First-principles data

Crystal; Symmetry; Case; Theory; Remark; Isotropic ¹¹⁵In hyperfine coupling a [MHz]; Axial ¹¹⁵In hyperfine coupling b (A∥ = a + 2b) [MHz]
bixbyite In2O3; Ia-3; Mg on In's site next to Zr on In's site, charge +1, spin 1/2, on the In site with 6 O at a mean 2.18 Å and the In site with 6 O at a mean 2.19 Å, about C1 symmetry, nucleus: In with 6 O at 2.13 to 2.19 Å, 2.19 Å from the atom with the most spin; r2SCAN on HSE06 geometries; the isotropic part lacks core polarization; -162; -3.78